First-principles data

Calculations on substitutional Se on the O site (Se(O)) in SrB₂MnO₆ (#148) (substitution level 1/24) with r2SCAN meta-GGA yield a net spin moment of the cell of 12 μB and a largest spin moment on one atom of 2.727 μB. With HSE06 hybrid DFT, we obtain for neutral interstitial S (Sᵢ) in NpS (#225) (32-atom host supercell) a net spin moment of the cell of 63.65 μB and a largest spin moment on one atom of 3.482 μB. With r2SCAN meta-GGA, we obtain for substitutional Mn on the Cu site (Mn(Cu)) in AgCu₂PSe₄ (#121) (substitution level 1/8) a net spin moment of the cell of 4.077 μB and a largest spin moment on one atom of 4.139 μB. With r2SCAN meta-GGA, we obtain for neutral Au on the Al site (Au(Al)) in MnAu₂Al (#194) (32-atom host supercell) (remark: doubtful) a net spin moment of the cell of 34.96 μB. With HSE06 hybrid DFT, we obtain for the neutral Br vacancy (V(Br)) (site 2 of 2) in ordered AgBr₀.₇₅I₀.₂₅ (#121) (32-atom host supercell) (remark: doubtful) a net spin moment of the cell of 1 μB. Calculations on substitutional Se on the S site (Se(S)) (5-fold site) in MnSbS₂Cl (#62) (substitution level 1/16) with DFT (PBEsol) (remark: not the ground state) yield a net spin moment of the cell of 40 μB and a largest spin moment on one atom of 4.313 μB. Calculations on substitutional Li on the Zn site (Li(Zn)) in ordered Mg₀.₅Zn₀.₅O (#122) (+0.75% equibiaxial strain parallel to (001), Li doping level 25%) with DFT (PBEsol) yield a net spin moment of the cell of 0.953 μB and a largest spin moment on one atom of 0.134 μB. With DFT-LDA, we obtain for neutral Sc on the Mn site (Sc(Mn)) in ScMnAlS₄ (#74) (28-atom host supercell) (remark: doubtful: the moment doesn't fit the electron count, so bands are partly filled on this k-mesh) a net spin moment of the cell of 4.793 μB and a largest spin moment on one atom of 4.322 μB. Calculations on the neutral Cd vacancy (V(Cd)) in CdSnSiO₅ (#15) (48-atom host supercell) with r2SCAN+rVV10 yield a net spin moment of the cell of 2 μB and a largest spin moment on one atom of 0.815 μB. Calculations on substitutional Ir on the Pt site (Ir(Pt)) in Ca₇CuPt₂O₁₂ (#5) (substitution level 1/4) with r2SCAN meta-GGA yield a net spin moment of the cell of 3 μB and a largest spin moment on one atom of 0.624 μB. With DFT-LDA, we obtain for the neutral Sc vacancy (V(Sc)) (site 1 of 2) in Sc₂InN₃ (#15) (36-atom host supercell) (remark: doubtful: the moment doesn't fit the electron count, so bands are partly filled on this k-mesh) a net spin moment of the cell of 1.665 μB and a largest spin moment on one atom of 0.264 μB. Calculations on substitutional Au on the Ge site (Au(Ge)) in gamma-Mg₂GeO₄ (substitution level 1/8) with r2SCAN+D3(BJ) yield a net spin moment of the cell of 3 μB and a largest spin moment on one atom of 0.982 μB. With DFT (PBEsol), we obtain for substitutional Ge on the Sb site (Ge(Sb)) in U₃Sb₄ (#220) (dopant: Ge, 6.25%) a net spin moment of the cell of 23.01 μB and a largest spin moment on one atom of 1.805 μB. Calculations on substitutional Zr on the Ba site (Zr(Ba)) in BaSi₂ (#212) (substitution level 1/8) with LAK yield a net spin moment of the cell of 2.002 μB and a largest spin moment on one atom of 0.899 μB. Calculations on Lu substituting for Ca in CaTiF6 (C2/m) (1 in 4) with DFT (PBEsol) yield a net spin moment of the cell of 1 μB and a largest spin moment on one atom of 0.261 μB. With DFT-LDA, we obtain for the neutral Ge vacancy (V(Ge)) in CdIn₂GeN₄ (#121) (32-atom host supercell) a net spin moment of the cell of 3.926 μB and a largest spin moment on one atom of 0.820 μB. Calculations on substitutional Ni on the Ge site (Ni(Ge)) in chalcopyrite CdGeP₂ (#122) (substitution level 1/8) with r2SCAN meta-GGA yield a net spin moment of the cell of 2 μB and a largest spin moment on one atom of 0.848 μB. Calculations on Y substituting for Mo in scheelite-type SrMoO4 (I41/a) (25% Y) with DFT-LDA yield a net spin moment of the cell of 3 μB and a largest spin moment on one atom of 0.599 μB. Calculations on the neutral Pt vacancy (V(Pt)) (site 4 of 4) in Mg₂Pt₉Ni (#123) (48-atom host supercell) with DFT (PBEsol) (remark: doubtful) yield a net spin moment of the cell of 0.143 μB. Calculations on the neutral S vacancy (V(S)) in Rb₂Mn₃S₄ (#72) (36-atom host supercell) with r2SCAN meta-GGA (remark: not the ground state) yield a net spin moment of the cell of 60 μB and a largest spin moment on one atom of 4.476 μB. With DFT (PBEsol), we obtain for neutral Tl on the I site (Tl(I)) (next to 1 Fr and 5 Tl) in FrTl₃I₄ (#65) (32-atom host supercell) a net spin moment of the cell of 2 μB and a largest spin moment on one atom of 0.438 μB. With HSE06 hybrid DFT, we obtain for Au substituting for Ti in tetragonal SrTiO3 (I4/mcm) (1 in 8) (remark: doubtful) a net spin moment of the cell of 0.500 μB and a largest spin moment on one atom of 0.233 μB. With DFT (PBEsol), we obtain for substitutional Ga on the Ge site (Ga(Ge)) in spinel GeCu₂O₄ (#141) (substitution level 1/4) (remark: doubtful: it relaxed to a cell whose proportions differ from the given one's by over 8%) a net spin moment of the cell of 0.000 μB and a largest spin moment on one atom of 0.464 μB. Calculations on substitutional N on the O site (N(O)) (site 8 of 8) in ordered Mg₀.₂₅Zn₀.₇₅WO₄ (#3) (substitution level 1/32) with DFT-LDA yield a net spin moment of the cell of 1 μB and a largest spin moment on one atom of 0.699 μB. Calculations on Mn substituting for Ti in LiNbO3-type MgTiO3 (R3c) (25% Mn) with vdW-DF-cx yield a net spin moment of the cell of 3 μB and a largest spin moment on one atom of 2.551 μB. Calculations on substitutional Ge on the O site (Ge(O)) in rocksalt BaO (substitution level 1/27) with BEEF-vdW yield a net spin moment of the cell of 1.999 μB and a largest spin moment on one atom of 0.615 μB. Calculations on substitutional Ge on the P site (Ge(P)) (site 1 of 2) in Al₂NP (#8) (substitution level 1/8) with DFT (PBEsol) (remark: doubtful) yield a net spin moment of the cell of 0.231 μB and a largest spin moment on one atom of 0.048 μB. With BEEF-vdW, we obtain for Lu substituting for Ca in CaWO4 (C2/c) (1 in 4) a net spin moment of the cell of 1 μB. With r2SCAN+D3(BJ), we obtain for substitutional K on the Ba site (K(Ba)) in Ba₂OsInO₆ (#225) (substitution level 1/6) (remark: not the ground state) a net spin moment of the cell of 8 μB and a largest spin moment on one atom of 1.488 μB. Calculations on neutral Al on the P site (Al(P)) (site 2 of 4) in ordered Ga₀.₂Al₀.₈P₀.₈As₀.₂ (#8) (30-atom host supercell) with DFT (PBEsol) (remark: doubtful: the moment doesn't fit the electron count, so bands are partly filled on this k-mesh) yield a net spin moment of the cell of 1.776 μB and a largest spin moment on one atom of 0.143 μB. With r2SCAN meta-GGA, we obtain for substitutional Br on the S site (Br(S)) in Sc₃CrS₆ (#148) (dopant: Br, 16.7%) a net spin moment of the cell of 4 μB and a largest spin moment on one atom of 3.510 μB. Calculations on substitutional Ti on the Bi site (Ti(Bi)) (site 2 of 3) in Bi₂S₃ (#2) (substitution level 1/12) with r2SCAN meta-GGA yield a net spin moment of the cell of 1 μB and a largest spin moment on one atom of 0.858 μB.